## tetragonal InCoMn (space group I4mm, No. 107)
PBEsol+SOC results
density of states within about 0.2 eV of the Fermi level: 0.657 states/eV per atom
largest spin moment on one atom: 3.332 μB
largest orbital moment on one atom, in size: 0.070 μB

## orthorhombic Al5CuFeLa (space group Imm2, No. 44)
HSE06 results
density of states within about 0.2 eV of the Fermi level: 0.332 states/eV per atom
shear modulus (Hill average): 61.41 GPa
Young's modulus (Hill average): 150.9 GPa
Poisson's ratio (Hill average): 0.228
longitudinal speed of sound in a polycrystal: 6.095 km/s
transverse speed of sound in a polycrystal: 3.616 km/s

## orthorhombic GaPdNiY2 (space group Imm2, No. 44), on the lattice of Y2NiPdSi
v2-sregTM results
remark: doubtful: the average over energy may be far from the value at the Fermi level itself, and can even change the other way
density of states within about 0.2 eV of the Fermi level: 0.770 states/eV per atom

## CuCdZn2O4 (space group P3m1)
PBEsol+D3(BJ) results
density of states within about 0.2 eV of the Fermi level: 0.538 states/eV per atom
largest spin moment on one atom: 0.001 μB